DFT results

| crystal | symmetry | case | theory | theoretical band gap [eV] |
|---|---|---|---|---|
| VSe2 | P63mc | at the lattice parameters of VS2 | HSE06+D3(BJ) | 0.00 |